When Cu-site Cr (Cr<sub>Cu</sub>) in Cu<sub>3</sub>PSe<sub>4</sub> (I-42m) (site 4d at 0 0.5 0.25) is calculated with r2SCAN with HSE06 band edges, the 0–0 transition energy for hole capture starting from charge state 0 is 0.65 eV, the Franck-Condon shift d<sub>FC</sub> for capture of a hole by a center of charge 0 is 0.05 eV, the free-to-bound emission peak (radiative hole capture, initial q = 0) is 0.60 eV and the luminescence band width at 300 K for capture of a hole by the defect with charge 0 is 0.11 eV.

When Al substituting for Ti in potassium metatitanate (Cmcm, No. 63) is calculated with r2SCAN with HSE06 band edges, the zero-phonon line (ZPL) for electron capture at q = 0 is 3.69 eV, the lattice relaxation energy for electron capture by the 0 charge state is 1.29 eV, the mean phonon energy E<sub>ph</sub> for capture of an electron by the 0 charge state is 55 meV, the lower bound on the Huang–Rhys factor S for electron capture in charge state 0 is 23.6, the classical NMP barrier (e⁻ capture, initial charge state 0) is 1.11 eV and the luminescence peak if a centre of charge 0 captures an electron radiatively is 2.39 eV.

We ran r2SCAN with HSE06 band edges on the O self-interstitial (O<sub>i</sub>) in tetragonal VLaO<sub>4</sub> (I4<sub>1</sub>/amd) and found that its 0–0 transition energy for hole capture starting from charge state -2 is 3.32 eV, its Franck-Condon shift d<sub>FC</sub> for capture of a hole by a center of charge -2 is 1.55 eV, its average phonon energy ⟨ħω⟩ for hole trapping at a defect of charge -2 is 38 meV, its lower limit of the Huang-Rhys parameter for hole capture at q = -2 is 41.0, its classical barrier for nonradiative hole capture in charge state -2 is 0.50 eV and its free-to-bound emission peak (radiative hole capture, initial q = -2) is 1.77 eV.

When the Ba self-interstitial (Ba<sub>i</sub>) in Al<sub>4</sub>BaS<sub>7</sub> (Pmn2<sub>1</sub>) is calculated with r2SCAN with HSE06 band edges (remark: further charges may be stable), the 0–0 transition energy for hole capture starting from charge state +1 is 3.22 eV, the Franck-Condon shift d<sub>FC</sub> for capture of a hole by a center of charge +1 is 0.30 eV, the average phonon energy ⟨ħω⟩ for hole trapping at a defect of charge +1 is 38 meV, the lower limit of the Huang-Rhys parameter for hole capture at q = +1 is 7.9, the classical barrier for nonradiative hole capture in charge state +1 is 7.16 eV and the free-to-bound emission peak (radiative hole capture, initial q = +1) is 2.92 eV.

When La-site Zr (Zr<sub>La</sub>) in β-WLa<sub>2</sub>O<sub>6</sub> (P2<sub>1</sub>2<sub>1</sub>2<sub>1</sub>) (site 4a at 0.07 0.08 0.92) is calculated with r2SCAN with HSE06 band edges (remark: further charges may be stable), the zero-phonon line (ZPL) for electron capture at q = +2 is 3.69 eV, the lattice relaxation energy for electron capture by the +2 charge state is 1.40 eV, the mean phonon energy E<sub>ph</sub> for capture of an electron by the +2 charge state is 50 meV, the lower bound on the Huang–Rhys factor S for electron capture in charge state +2 is 27.9, the classical NMP barrier (e⁻ capture, initial charge state +2) is 0.94 eV and the luminescence peak if a centre of charge +2 captures an electron radiatively is 2.30 eV.

We ran r2SCAN with HSE06 band edges on Zn on V's site in α-Zn2V2O7 (C2/c) (remark: further charges may be stable) and found that its 0–0 transition energy for hole capture starting from charge state -2 is 2.15 eV, its Franck-Condon shift d<sub>FC</sub> for capture of a hole by a center of charge -2 is 0.98 eV, its free-to-bound emission peak (radiative hole capture, initial q = -2) is 1.17 eV and its luminescence band width at 300 K for capture of a hole by the defect with charge -2 is 0.55 eV.

We ran r2SCAN+rVV10 with HSE06 band edges on Li at an interstitial site (Li<sub>i</sub>) in rhombohedral BiI<sub>3</sub> (remark: further charges may be stable) and found that its 0–0 transition energy for hole capture starting from charge state 0 is 2.46 eV, its Franck-Condon shift d<sub>FC</sub> for capture of a hole by a center of charge 0 is 0.70 eV, its average phonon energy ⟨ħω⟩ for hole trapping at a defect of charge 0 is 10 meV, its lower limit of the Huang-Rhys parameter for hole capture at q = 0 is 72.3, its classical barrier for nonradiative hole capture in charge state 0 is 1.12 eV and its free-to-bound emission peak (radiative hole capture, initial q = 0) is 1.77 eV.

We ran r2SCAN+rVV10 with HSE06 band edges on Se on the Zn site (Se<sub>Zn</sub>) in ZnMgSe<sub>2</sub> (Pmn2<sub>1</sub>) and found that its 0–0 transition energy for hole capture starting from charge state -1 is 1.89 eV, its Franck-Condon shift d<sub>FC</sub> for capture of a hole by a center of charge -1 is 0.94 eV, its average phonon energy ⟨ħω⟩ for hole trapping at a defect of charge -1 is 15 meV, its lower limit of the Huang-Rhys parameter for hole capture at q = -1 is 63.9, its classical barrier for nonradiative hole capture in charge state -1 is 0.24 eV and its free-to-bound emission peak (radiative hole capture, initial q = -1) is 0.95 eV.